| formula | method | static permittivity | measured |
|---|---|---|---|
| rutile TiO2 | PBEsol | 442.4 | static permittivity = 114 (rutile, powder state) |